Simulation summary

* amorphous SiO2 surface with 4.1 OH groups per square nanometer, reaction O-H* + O-Al(OiPr)2* → (O)2Al(OiPr)* + iPrOH (later ligand exchange; following O-H* + Al(OiPr)3 → O-Al(OiPr)2* + iPrOH; the grafted Al is bonded to one O and one OH of the surface), simulation cell of area 1.45 nm²: rev-vdW-DF2//r²SCAN+rVV10 (remark: r2SCAN+rVV10 missed its lab check on barriers; one patch of a glass that a learned potential made) Ea 0.06 eV, reverse activation energy relative to the adsorbed products 0.22 eV, overall barrier for reaction and desorption, taken as the largest uphill energy difference from any earlier to any later state 1.83 eV
* H-terminated Si(111), reaction GeH3(g) + H* → GeH4(g) (abstraction by a radical) at a surface Si atom, surface supercell of 1.15 nm²: HSE06-D3(BJ)//r²SCAN+rVV10 with a CCSD(T) cluster correction (remark: r2SCAN+rVV10 missed its lab check on barriers; a barrierless path may exist) activation barrier from the adsorbed state 0.20 eV, apparent barrier referenced to separated reactants -0.07 eV, reverse activation energy from the adsorbed products 0.40 eV, energetic span of the reaction path, desorption included (largest rise from any state to a later one) 0.20 eV
* Cl-terminated Ge(110), reaction GeCl2(g) + Cl* → GeCl3* (insertion in a surface bond) at a surface Ge atom, surface supercell of 1.36 nm²: ωB97M-V//r²SCAN+rVV10 (remark: not checked against measurements; includes the strain of a crowded layer) activation barrier from the adsorbed state 1.34 eV, apparent barrier referenced to separated reactants 0.88 eV, energy barrier of the reverse step 0.23 eV, overall energy barrier (largest rise from any state to a later one) 1.34 eV
* Si0.5Ge0.5(100), with OH on each dimer's Si and H on its Ge, on alternate sides of the row, reaction O-H* + InMe3 → O-InMe2* + CH4 (first ligand exchange), surface supercell of 1.22 nm²: rev-vdW-DF2//r²SCAN+rVV10 (remark: r2SCAN+rVV10 missed its lab check on barriers; one random arrangement of the alloy) activation barrier from the adsorbed state 0.68 eV, apparent barrier referenced to separated reactants -0.19 eV, reverse activation energy from the adsorbed products 1.36 eV
* β-phase Si3N4(0001) at coverages of 6.0 NH2 nm⁻² and 6.0 NH nm⁻², reaction N-H* + N-Ti(OiPr)3* → (N)2Ti(OiPr)2* + iPrOH (later ligand exchange; following N-H* + Ti(OiPr)4 → N-Ti(OiPr)3* + iPrOH; the grafted Ti is bonded to one NH of the surface), simulation cell of area 1.50 nm²: rev-vdW-DF2//r²SCAN+rVV10 (remark: r2SCAN+rVV10 missed its lab check on barriers; may be largely strain) Ea 1.08 eV, reverse activation energy relative to the adsorbed products 0.20 eV, overall barrier for reaction and desorption, taken as the largest uphill energy difference from any earlier to any later state 1.46 eV